Simulation summary

1. monoclinic Sb₄H₃Cl₉ (space group Pm, No. 6): r²SCAN+D4 static permittivity 12.3